First-principles data

DFT-r2SCAN gives the (131) surface of HoCoNi2Be2 (space group #65) a surface energy of 2.2 J/m2.
DFT-r2SCAN predicts that the (101) surface of ZrOsB (space group #109) has a surface energy of 1.5 J/m2.
DFT-r2SCAN predicts that the (110) surface of V5B6 (space group #51) has a surface energy of 3.3 J/m2.
DFT-r2SCAN predicts that the (110) surface of Ga8As7N (space group F-43m) has a surface energy of 0.6 J/m2.
DFT-r2SCAN predicts that the (101) surface of Er2OsIr (space group P4/mmm) has a surface energy of 1.9 J/m2.
DFT-r2SCAN predicts that the (131) surface of Pd4P (space group #65) has a surface energy of 1.3 J/m2.
DFT-r2SCAN predicts that the (11-20) surface of YMgIr (space group #189) has a surface energy of 1.3 J/m2.
DFT-r2SCAN gives the (100) surface of LaYScAlO6 (space group #4) a surface energy of 1.4 J/m2.
DFT-r2SCAN predicts that the (101) surface of NaSr2CuTi2Ta2O12 (space group #86) has a surface energy of 1.1 J/m2.
DFT-r2SCAN gives the (110) surface of B2 YRh a surface energy of 1.4 J/m2.
DFT-r2SCAN predicts that the (001) surface of PbHg3CdZn4Sn3O16 (space group #1) has a surface energy of 0.8 J/m2.
DFT-r2SCAN predicts that the (102) surface of ordered In0.8Ga0.2N (space group #4) has a surface energy of 1.5 J/m2.